| crystal | system | theory | remark | E<sub>B</sub>(Zn 2p3/2) − E<sub>B</sub>(substrate Zn 2p3/2) [eV] |
|---|---|---|---|---|
| bare non-crystalline InGaZnO<sub>4</sub> | surface Zn atom (bonded to 3 O, and to O of the adsorbate; 1.6 Å below the adsorbate-free surface's top heavy atom) beside reacted hexafluoroacetylacetone (enol) (split into C5HF6O2 (on In and Zn) and H (on O)), coverage 0.86 per nm² | HSE06 ΔSCF on r2SCAN+rVV10 geometries | its lab check passed, but had no case like this; one small patch, and a learned potential made the glass; other products may be lower | 0.40 |